Calculations on perovskite SrZrO3 with 2 Hf for Zr in 8 formula units (one quasi-random cell, stress-free, space group P21/m, pseudocubic axes a ≤ b ≤ c) with PBEsol on r2SCAN+rVV10 geometries (remark: not checked against measurements) yield a mean Born effective charge of Zr along a of 5.95 e, a mean Born effective charge of Zr along b of 5.87 e, a mean Born effective charge of Zr along c of 5.90 e, a mean Born effective charge of O along a of -2.78 e, a mean Born effective charge of O along b of -2.80 e and a mean Born effective charge of O along c of -2.80 e.